DFT results

When TaNbMn2 (P4/mmm) is calculated with BEEF-vdW, the elastic constant C13 is 120.0 GPa, the elastic constant C33 is 446.1 GPa, the elastic constant C44 is 79.89 GPa, the Poisson's ratio (Hill average) is 0.298, the longitudinal speed of sound in a polycrystal is 5.799 km/s and the transverse speed of sound in a polycrystal is 3.108 km/s.
When Al₃InAsSb₃ (R3m) is calculated with DFT (PBEsol), the elastic constant C13 is 29.63 GPa, the elastic constant C33 is 103.2 GPa, the elastic constant C44 is 24.87 GPa, the Poisson's ratio (Hill average) is 0.277, the Vickers hardness (empirical estimate) is 4.273 GPa and the longitudinal speed of sound in a polycrystal is 4.481 km/s.
We ran DFT (PBEsol) on Al₂Zn₂MgO₆ (R3m) and found that its elastic constant C13 is 106.5 GPa, its elastic constant C33 is 313.2 GPa, its elastic constant C44 is 49.77 GPa, its Poisson's ratio (Hill average) is 0.354, its longitudinal speed of sound in a polycrystal is 7.461 km/s and its transverse speed of sound in a polycrystal is 3.551 km/s.
We ran DFT (PBEsol) on NiAlCu2 (I-4m2) and found that its elastic constant C13 is 155.9 GPa, its elastic constant C33 is 201.2 GPa, its elastic constant C44 is 106.4 GPa, its Drude plasma energy (mean over directions) is 6.855 eV, its Drude plasma energy (in the basal plane) is 6.156 eV and its Drude plasma energy (along c) is 8.072 eV.
When AlGaPSb (R3m) is calculated with DFT (LDA), the elastic constant C13 is 34.53 GPa, the elastic constant C33 is 142.0 GPa, the elastic constant C44 is 34.93 GPa, the Poisson's ratio (Hill average) is 0.256, the Vickers hardness (empirical estimate) is 6.117 GPa and the longitudinal speed of sound in a polycrystal is 5.323 km/s.
We ran DFT (PBEsol) on GaAg₃ (P6̄m2) and found that its elastic constant C13 is 83.02 GPa, its elastic constant C33 is 174.6 GPa, its elastic constant C44 is 33.97 GPa, its Poisson's ratio (Hill average) is 0.361, its longitudinal speed of sound in a polycrystal is 3.942 km/s and its transverse speed of sound in a polycrystal is 1.840 km/s.
We ran DFT (PBEsol) on In₂SrSe₄ (I422) and found that its elastic constant C13 is 16.44 GPa, its elastic constant C33 is 87.34 GPa, its elastic constant C44 is 16.58 GPa, its Poisson's ratio (Hill average) is 0.260, its longitudinal speed of sound in a polycrystal is 3.210 km/s and its transverse speed of sound in a polycrystal is 1.828 km/s.
We ran DFT (PBEsol) on CuSnPTe (R3m) and found that its elastic constant C13 is 42.20 GPa, its elastic constant C33 is 107.3 GPa, its elastic constant C44 is 22.34 GPa, its Poisson's ratio (Hill average) is 0.358, its longitudinal speed of sound in a polycrystal is 3.982 km/s and its transverse speed of sound in a polycrystal is 1.873 km/s.
We ran DFT (PBEsol) on ZnIr₃ (P4/mmm) and found that its elastic constant C13 is 208.5 GPa, its elastic constant C33 is 358.2 GPa, its elastic constant C44 is 136.4 GPa, its Drude plasma energy (mean over directions) is 6.713 eV, its Drude plasma energy (in the basal plane) is 7.157 eV and its Drude plasma energy (along c) is 5.723 eV.
When CdBeGe₂As₄ (I4̄) is calculated with DFT (r2SCAN), the elastic constant C13 is 49.52 GPa, the elastic constant C33 is 108.9 GPa, the elastic constant C44 is 53.13 GPa, the Poisson's ratio (Hill average) is 0.248, the longitudinal speed of sound in a polycrystal is 4.876 km/s and the transverse speed of sound in a polycrystal is 2.823 km/s.
We ran SG4 on Sc2AlGa (P4/mmm) and found that its elastic constant C13 is 73.52 GPa, its elastic constant C33 is 97.85 GPa, its elastic constant C44 is 85.28 GPa, its Poisson's ratio (Hill average) is 0.292, its longitudinal speed of sound in a polycrystal is 5.656 km/s and its transverse speed of sound in a polycrystal is 3.065 km/s.
We ran DFT (PBEsol) on Al₄NP₃ (P4̄m2) and found that its elastic constant C13 is 79.63 GPa, its elastic constant C33 is 125.7 GPa, its elastic constant C44 is 63.83 GPa, its Poisson's ratio (Hill average) is 0.284, its Vickers hardness (empirical estimate) is 7.819 GPa and its longitudinal speed of sound in a polycrystal is 8.162 km/s.
When AuCa₂N (R3m) is calculated with DFT (PBEsol), the elastic constant C13 is 38.52 GPa, the elastic constant C33 is 114.9 GPa, the elastic constant C44 is 31.10 GPa, the Poisson's ratio (Hill average) is 0.284, the longitudinal speed of sound in a polycrystal is 4.091 km/s and the transverse speed of sound in a polycrystal is 2.248 km/s.
We ran DFT (PBEsol) on RhRbSe₂ (R3m) and found that its elastic constant C13 is 34.67 GPa, its elastic constant C33 is 79.98 GPa, its elastic constant C44 is 26.85 GPa, its Poisson's ratio (Hill average) is 0.281, its longitudinal speed of sound in a polycrystal is 3.994 km/s and its transverse speed of sound in a polycrystal is 2.204 km/s.
We ran DFT (PBEsol) on CrWZr₄ (P4/mmm) and found that its elastic constant C13 is 87.12 GPa, its elastic constant C33 is 158.8 GPa, its elastic constant C44 is 17.97 GPa, its largest spin moment on one atom is 1.159 μB, its Poisson's ratio (Hill average) is 0.392 and its longitudinal speed of sound in a polycrystal is 4.199 km/s.
When Ti2NiAu (P4mm) is calculated with HSEsol, the elastic constant C13 is 147.4 GPa, the elastic constant C33 is 228.4 GPa, the elastic constant C44 is 103.4 GPa, the Poisson's ratio (Hill average) is 0.318, the longitudinal speed of sound in a polycrystal is 5.188 km/s and the transverse speed of sound in a polycrystal is 2.679 km/s.
We ran HISS on Zr₂GeC (R3m) and found that its elastic constant C13 is 87.88 GPa, its elastic constant C33 is 302.7 GPa, its elastic constant C44 is 100.6 GPa, its Poisson's ratio (Hill average) is 0.228, its longitudinal speed of sound in a polycrystal is 6.599 km/s and its transverse speed of sound in a polycrystal is 3.917 km/s.
We ran hybrid DFT (HSE06) on IrLa₂Te (R3̄m) and found that its elastic constant C13 is 48.52 GPa, its elastic constant C33 is 107.1 GPa, its elastic constant C44 is 33.49 GPa, its Poisson's ratio (Hill average) is 0.302, its longitudinal speed of sound in a polycrystal is 3.615 km/s and its transverse speed of sound in a polycrystal is 1.926 km/s.
We ran DFT (PBEsol) on TlLi₂AsBr₆ (R3̄) and found that its elastic constant C13 is 8.54 GPa, its elastic constant C33 is 22.34 GPa, its elastic constant C44 is 6.95 GPa, its Poisson's ratio (Hill average) is 0.266, its longitudinal speed of sound in a polycrystal is 2.526 km/s and its transverse speed of sound in a polycrystal is 1.425 km/s.
When CrWTiC₃ (P3m1) is calculated with DFT (PBEsol), the elastic constant C13 is 203.6 GPa, the elastic constant C33 is 479.2 GPa, the elastic constant C44 is 209.7 GPa, the largest spin moment on one atom is 1.506 μB, the Poisson's ratio (Hill average) is 0.254 and the longitudinal speed of sound in a polycrystal is 7.583 km/s.
We ran DFT (PBEsol) on GaB₂NP₂ (P3m1) and found that its elastic constant C13 is 55.14 GPa, its elastic constant C33 is 405.5 GPa, its elastic constant C44 is 108.2 GPa, its Poisson's ratio (Hill average) is 0.186, its Vickers hardness (empirical estimate) is 20.00 GPa and its longitudinal speed of sound in a polycrystal is 9.312 km/s.
When AgScGeS4 (I-4) is calculated with DFT (PBEsol), the elastic constant C13 is 32.19 GPa, the elastic constant C33 is 47.39 GPa, the elastic constant C44 is 12.23 GPa, the Poisson's ratio (Hill average) is 0.376, the longitudinal speed of sound in a polycrystal is 3.353 km/s and the transverse speed of sound in a polycrystal is 1.493 km/s.
We ran DFT (LDA) on Sc₄SnS₇ (P3̄m1) and found that its elastic constant C13 is 21.20 GPa, its elastic constant C33 is 64.81 GPa, its elastic constant C44 is 14.55 GPa and its Poisson's ratio (Hill average) is 0.272.
When GaInYLa (P4mm) is calculated with DFT (PBEsol), the elastic constant C13 is 54.27 GPa, the elastic constant C33 is 79.92 GPa, the elastic constant C44 is 46.08 GPa, the Drude plasma energy (mean over directions) is 3.514 eV, the Drude plasma energy (in the basal plane) is 3.713 eV and the Drude plasma energy (along c) is 3.078 eV.
When AuSrP (P6̄m2) is calculated with AM05, the elastic constant C13 is 30.99 GPa, the elastic constant C33 is 100.8 GPa, the elastic constant C44 is 32.95 GPa, the Poisson's ratio (Hill average) is 0.265, the longitudinal speed of sound in a polycrystal is 4.030 km/s and the transverse speed of sound in a polycrystal is 2.280 km/s.
When InZnZrHf (P4mm) is calculated with HSE03, the elastic constant C13 is 89.25 GPa, the elastic constant C33 is 130.2 GPa, the elastic constant C44 is 70.34 GPa, the Poisson's ratio (Hill average) is 0.328, the longitudinal speed of sound in a polycrystal is 4.101 km/s and the transverse speed of sound in a polycrystal is 2.075 km/s.
We ran DFT (PBEsol) on Mg5CdZn2O8 (P4/mmm) and found that its elastic constant C13 is 107.4 GPa, its elastic constant C33 is 259.8 GPa, its elastic constant C44 is 99.34 GPa, its Poisson's ratio (Hill average) is 0.263, its longitudinal speed of sound in a polycrystal is 7.430 km/s and its transverse speed of sound in a polycrystal is 4.214 km/s.
We ran vdW-DF2 on Ag₂SrSe₂ (P3̄m1) and found that its elastic constant C13 is 28.96 GPa, its elastic constant C33 is 64.24 GPa, its elastic constant C44 is 8.30 GPa, its Poisson's ratio (Hill average) is 0.357, its longitudinal speed of sound in a polycrystal is 3.245 km/s and its transverse speed of sound in a polycrystal is 1.532 km/s.
We ran DFT (PBEsol) on AlAgZr (I4mm) and found that its elastic constant C13 is 93.02 GPa, its elastic constant C33 is 163.4 GPa, its elastic constant C44 is 81.75 GPa, its Drude plasma energy (mean over directions) is 4.135 eV, its Drude plasma energy (in the basal plane) is 4.317 eV and its Drude plasma energy (along c) is 3.743 eV.
When MgBa₂ (I4/mmm) is calculated with hybrid DFT (HSE06), the elastic constant C13 is 8.54 GPa, the elastic constant C33 is 17.58 GPa, the elastic constant C44 is 10.28 GPa, the Poisson's ratio (Hill average) is 0.223, the longitudinal speed of sound in a polycrystal is 2.675 km/s and the transverse speed of sound in a polycrystal is 1.597 km/s.
We ran DFT (PBEsol) on AlV₂C (R3m) and found that its elastic constant C13 is 106.1 GPa, its elastic constant C33 is 338.8 GPa, its elastic constant C44 is 152.4 GPa, its Drude plasma energy (mean over directions) is 4.054 eV, its Drude plasma energy (in the basal plane) is 4.719 eV and its Drude plasma energy (along c) is 2.182 eV.
We ran DFT (PBEsol) on Ga2Al4P3As3 (P3m1) and found that its elastic constant C13 is 37.90 GPa, its elastic constant C33 is 164.1 GPa, its elastic constant C44 is 34.35 GPa, its Poisson's ratio (Hill average) is 0.268, its Vickers hardness (empirical estimate) is 6.445 GPa and its longitudinal speed of sound in a polycrystal is 6.093 km/s.